[rev-vdW-DF2] elementary step CH₃* + O* → CH₂* + OH* on Rh(111): C–H distance in the transition state, breaking bond = 1.45 Å, r(H···O) of the newly forming bond in the transition structure = 1.32 Å, magnitude of the TS imaginary frequency with the slab atoms held fixed = 1626 cm^-1, net Bader charge of the adsorbate at the transition state = -0.84 e, zero-point energy correction to the forward activation energy = -0.14 eV